Sr5InGa5 (P-6m2), La substituting for Sr (5-fold site), 1 in 15 by GGA-PBEsol -> energy of substitution -0.38 eV
C14 Laves phase NbCo2, Hf incorporated on the Nb sublattice, 1 in 12 by SevenNet-0 (machine-learned potential) -> energy of substitution -0.64 eV
cubic CaPtPdIn (F-43m, cubic), Cd incorporated on the Ca sublattice, 1 in 8 by GGA-PBEsol -> energy of substitution 0.75 eV
tetragonal AgCuCdGeSe4 (I-4, tetragonal), Tl incorporated on the Cd sublattice, 1 in 4 by PET-MAD-S 1.6 (machine-learned potential) -> energy of substitution 1.12 eV
tetragonal SiS2 (I-42d), Bi substituting for Si, 1 in 16 by mBEEF (remark: doubtful: it includes the strain energy of another functional's geometry) -> energy of substitution 2.85 eV
tetragonal La4PdAg3 (P4/mmm, tetragonal), Cd incorporated on the Pd sublattice, 1 in 4 by GGA-PBEsol -> energy of substitution 0.73 eV
rhombohedral Sc3Ge2 (R-3, rhombohedral), Ta incorporated on the Sc sublattice (13-fold site), 1 in 18 by BEEF-vdW (remark: doubtful: it includes the strain energy of another functional's geometry) -> energy of substitution 1.22 eV
Sc2VO5 (I-4), In substituting for V (4-fold site), 1 in 5 by HSE (remark: doubtful: it includes the strain energy of another functional's geometry) -> energy of substitution 4.45 eV
monoclinic Ga5Al3Sb8 (Cm, monoclinic), Te incorporated on the Sb sublattice (site 2 of 8), 1 in 24 by GGA-PBEsol (remark: doubtful) -> energy of substitution 0.19 eV
Cr3Si-type Mo3Si, Nb incorporated on the Si sublattice, 1 in 8 by GGA-PBEsol -> energy of substitution 2.34 eV
InSb-IV (Cmcm), Y substituting for In (site 1 of 2), 1 in 12 by MACE-MPA-0 (machine-learned potential) -> energy of substitution -1.73 eV
D022 TaAl3 (I4/mmm), Li substituting for Ta, 1 in 9 by MS-PBEl (remark: doubtful: it includes the strain energy of another functional's geometry) -> energy of substitution 1.16 eV
T′-La2CuO4 (I4/mmm), Pb substituting for Cu, 1 in 5 by r²SCAN -> energy of substitution -0.10 eV
SrPt2Si (P3212), La substituting for Sr, 1 in 9 by HSE -> energy of substitution -0.77 eV
AlB2-type MoB2, Se incorporated on the B sublattice, 1 in 16 by GGA-PBEsol -> energy of substitution 5.79 eV
tetragonal MgAs2 (I4_122, tetragonal), Sc incorporated on the Mg sublattice, 1 in 8 by PET-OMAD-S (machine-learned potential) -> energy of substitution -0.48 eV
monoclinic ScAlN2 (Pm, monoclinic), Ge incorporated on the Al sublattice (site 3 of 4), 1 in 8 by HSE -> energy of substitution 3.99 eV
tetragonal TiTaV2Ge2 (P4mm, tetragonal), Sc incorporated on the Ta sublattice, 1 in 4 by r²SCAN -> energy of substitution -0.75 eV
tetragonal SrMgPt2Zn (I-4m2, tetragonal), Y incorporated on the Sr sublattice, 1 in 5 by GGA-PBEsol -> energy of substitution -0.51 eV
Cd2SeTe (Pmc21), As substituting for Se, 1 in 8 by r2SCAN+D3(BJ)-ATM (remark: doubtful: it includes the strain energy of another functional's geometry) -> energy of substitution 2.12 eV
alpha-cristobalite GeO2 (P4_12_12, tetragonal), Pt incorporated on the Ge sublattice, 1 in 8 by N12 (remark: doubtful: it includes the strain energy of another functional's geometry) -> energy of substitution 6.34 eV
trigonal Hf3GeCN (P-3m1, trigonal), As incorporated on the Ge sublattice, 1 in 6 by GGA-PBEsol -> energy of substitution -0.16 eV
monoclinic Y6AsN2S2 (C2/m, monoclinic), Ti incorporated on the Y sublattice (site 1 of 2), 1 in 24 by r²SCAN -> energy of substitution 1.68 eV
In5GaP5As (Cm), Te substituting for P (site 5 of 5), 1 in 15 by HSE (remark: doubtful) -> energy of substitution 1.03 eV